DFT results

Within r2SCAN molecular dynamics, the recoil ejection of NH2 from the surface of β-Si3N4(10-10) slab carrying 4.5 NH2 and 4.5 NH per square nanometer (one run with NH2 recoiling as a unit at an initial 5.418 eV along the outward normal, bound to the surface by 1 N–Si bond, its N starting 0.52 Å below the uppermost atom, 1.32 nm² supercell at 0 K) is found to have a backward pull on the NH2 unit 7.01 fs into the trajectory of 3.86 eV/Å, a backward pull on the NH2 unit 15.56 fs into the trajectory of 2.84 eV/Å, a backward pull on the NH2 unit 27.56 fs into the trajectory of 1.19 eV/Å, a backward pull on the NH2 unit 42.56 fs into the trajectory of 0.47 eV/Å and a backward pull on the NH2 unit 60.56 fs into the trajectory of 0.33 eV/Å.